Computed values

NiCo2Ru3WTi (I2_12_12_1), at a pressure of 4 GPa | PBEsol | N(E) within ~0.4 eV of E_F 0.967 states/eV per atom
CoVGe (Pnma), biaxially strained by -0.8% in the (001) plane | r²SCAN (remark: doubtful: the average over energy may be far from the value at the Fermi level itself, and can even change the other way) | N(E) within ~0.4 eV of E_F 0.769 states/eV per atom
IrTaGe (P4/nmm) | HSE06 | N(E) within ~0.4 eV of E_F 0.218 states/eV per atom
Pt3Cd7 (Im-3m) | PBEsol | N(E) within ~0.4 eV of E_F 0.385 states/eV per atom
Nb5Ge3 (I4/mcm), biaxially strained by +0.5% in the (100) plane | r2SCAN+D3(BJ)-ATM | N(E) within ~0.4 eV of E_F 0.418 states/eV per atom
Sn6Ag4AuCo (P-3m1) | PBEsol | N(E) within ~0.4 eV of E_F 0.458 states/eV per atom
Sc3YSb3Te (Amm2) | OFR2 | N(E) within ~0.4 eV of E_F 0.360 states/eV per atom
ReMo4S9Te (Cm) | r2SCAN+D3(BJ) | N(E) within ~0.4 eV of E_F 0.428 states/eV per atom | spin polarisation near the Fermi level 9.26 % | largest local magnetic moment (spin contribution) 0.571 μB
Bi4S3 (R-3m) | r2SCAN+D3(BJ) | N(E) within ~0.4 eV of E_F 0.139 states/eV per atom
Cu2Pt2Zr3Hf5 (Cm), at a pressure of 6 GPa | SG4 | N(E) within ~0.4 eV of E_F 0.656 states/eV per atom
Mo3TiSSe7 (Cm) | rev-vdW-DF2 | N(E) within ~0.4 eV of E_F 0.391 states/eV per atom
Pd5CrTe (P4/mmm), at a pressure of 4 GPa | r²SCAN | N(E) within ~0.4 eV of E_F 0.677 states/eV per atom | largest local magnetic moment (spin contribution) 3.683 μB
Al4Au4PdNi3Pt4 (I4mm) | r²SCAN | N(E) within ~0.4 eV of E_F 0.335 states/eV per atom
anticotunnite Mg2Ge, +1.6% equibiaxial strain in (001), other strain components zero | LDA | N(E) within ~0.4 eV of E_F 0.208 states/eV per atom | E(ε) − E(0) 4.132 meV per atom | average in-plane stress (tensile positive) 2.019 GPa
Zr5Ge3 (P6_3/mcm), at a pressure of 12 GPa | mBEEF | N(E) within ~0.4 eV of E_F 0.448 states/eV per atom
As8Te3 (R-3m), -4.5% biaxial strain in the (0001) plane | rev-vdW-DF2 | N(E) within ~0.4 eV of E_F 0.286 states/eV per atom | E(ε) − E(0) 31.52 meV per atom | average in-plane stress (tensile positive) -4.271 GPa